amorphous indium gallium zinc oxide with an atomic ratio of In:Ga:Zn = 4:1:1, In atom (bonded to 5 O; 2.12 Å from the defect) at an O vacancy holding one H (charge +1; as H on metal; the missing O was bonded to 4 In; nearest metals In at 2.0 Å, In at 2.1 Å, In at 2.2 Å, In at 2.8 Å and In at 3.7 Å) by DFT-r2SCAN (remark: not checked against measurements; a learned potential made the glass; without the cell's charged background, about 0.2 eV higher per unit of positive charge; with the core hole its sign may differ) => ΔE_B(In 1s, initial state) with respect to the pristine-film In average 0.31 eV, initial-state contribution to the In 1s binding energy shift, referenced to the same atom with no defect present -0.03 eV
a-InGaZnO₄ at a low density of 5.53 g/cm³, In atom (bonded to 5 O; 3.39 Å from the defect) at interstitial H (charge -1; as H on metal; nearest metals Zn at 1.7 Å, In at 1.9 Å, Zn at 2.9 Å, In at 2.9 Å and In at 3.4 Å) by DFT-r2SCAN (remark: not checked against measurements; a learned potential made the glass; usually not the lowest form at this charge; without the cell's charged background, about 0.2 eV higher per unit of positive charge; with the core hole its sign may differ) => ΔE_B(In 1s, initial state) with respect to the pristine-film In average 0.09 eV, initial-state contribution to the In 1s binding energy shift, referenced to the same atom with no defect present -0.04 eV
amorphous indium gallium zinc oxide with an atomic ratio of In:Ga:Zn = 10:1:1, In atom (bonded to 5 O; 3.27 Å from the defect) at interstitial H (charge -1; as H on metal; nearest metals In at 1.8 Å, In at 2.0 Å, Ga at 3.2 Å, In at 3.3 Å and Zn at 3.5 Å) by DFT-r2SCAN (remark: not checked against measurements; a learned potential made the glass; usually not the lowest form at this charge; without the cell's charged background, about 0.2 eV higher per unit of positive charge; with the core hole its sign may differ) => ΔE_B(In 1s, initial state) with respect to the pristine-film In average 0.16 eV, initial-state contribution to the In 1s binding energy shift, referenced to the same atom with no defect present 0.04 eV
amorphous In-Ga-Zn oxide (In:Ga:Zn = 1:3:6), In atom (bonded to 6 O; 2.68 Å from the defect) at interstitial H (charge -1; as a hydroxyl; nearest metals Zn at 2.4 Å, Zn at 2.7 Å, In at 2.7 Å, In at 2.7 Å and In at 2.8 Å) by DFT-r2SCAN (remark: not checked against measurements; a learned potential made the glass; metals trap two of the electrons, and in HSE06 such forms are almost never as stable as charge +1; includes a lasting rearrangement of the glass; without the cell's charged background, about 0.2 eV higher per unit of positive charge; with the core hole its sign may differ) => ΔE_B(In 1s, initial state) with respect to the pristine-film In average 0.21 eV, initial-state contribution to the In 1s binding energy shift, referenced to the same atom with no defect present -0.23 eV
amorphous indium gallium zinc oxide with an atomic ratio of In:Ga:Zn = 1:2:1, In atom (bonded to 5 O; 3.77 Å from the defect) at interstitial H (charge +1; as a hydroxyl; nearest metals Ga at 2.4 Å, Zn at 2.7 Å, In at 2.7 Å, Ga at 2.8 Å and In at 3.0 Å) by DFT-r2SCAN (remark: not checked against measurements; a learned potential made the glass; without the cell's charged background, about 0.2 eV higher per unit of positive charge; with the core hole its sign may differ) => ΔE_B(In 1s, initial state) with respect to the pristine-film In average 0.00 eV, initial-state contribution to the In 1s binding energy shift, referenced to the same atom with no defect present 0.07 eV
amorphous In-Ga mixed oxide with a molar In-to-Ga ratio of 1:5, In atom (bonded to 6 O; 3.86 Å from the defect) at an O vacancy holding one H (charge -1; as H on metal; the missing O was bonded to 3 Ga; nearest metals Ga at 1.9 Å, Ga at 2.0 Å, Ga at 2.6 Å, Ga at 3.2 Å and Ga at 3.4 Å) by DFT-r2SCAN (remark: not checked against measurements; a learned potential made the glass; metals trap two of the electrons, and in HSE06 such forms are almost never as stable as charge +1; without the cell's charged background, about 0.2 eV higher per unit of positive charge; with the core hole its sign may differ) => ΔE_B(In 1s, initial state) with respect to the pristine-film In average -0.62 eV, initial-state contribution to the In 1s binding energy shift, referenced to the same atom with no defect present -0.04 eV
amorphous In-Ga-Zn oxide (In:Ga:Zn = 1:1:2), In atom (bonded to 6 O; 2.82 Å from the defect) at interstitial H (charge -1; as a hydroxyl; nearest metals Ga at 2.3 Å, Zn at 2.4 Å, Zn at 2.5 Å, Ga at 2.6 Å and In at 2.8 Å) by DFT-r2SCAN (remark: not checked against measurements; a learned potential made the glass; metals trap two of the electrons, and in HSE06 such forms are almost never as stable as charge +1; includes a lasting rearrangement of the glass; without the cell's charged background, about 0.2 eV higher per unit of positive charge; with the core hole its sign may differ) => ΔE_B(In 1s, initial state) with respect to the pristine-film In average -0.35 eV, initial-state contribution to the In 1s binding energy shift, referenced to the same atom with no defect present -0.18 eV
amorphous In-Ga mixed oxide with a molar In-to-Ga ratio of 1:1, In atom (bonded to 5 O; 3.44 Å from the defect) at an O vacancy holding one H (charge +1; as H on metal; the missing O was bonded to 3 In; nearest metals In at 2.0 Å, In at 2.2 Å, In at 2.5 Å, Ga at 3.4 Å and In at 3.4 Å) by DFT-r2SCAN (remark: not checked against measurements; a learned potential made the glass; without the cell's charged background, about 0.2 eV higher per unit of positive charge; with the core hole its sign may differ) => ΔE_B(In 1s, initial state) with respect to the pristine-film In average 0.34 eV, initial-state contribution to the In 1s binding energy shift, referenced to the same atom with no defect present 0.27 eV